PBEsol predicts that SnGa<sub>4</sub>Se<sub>7</sub> (space group Pc) (-1% uniaxial strain along [001]) has an energy relative to the unstrained cell of 0.447 meV/atom and a uniaxial stress, positive in tension of -0.472 GPa.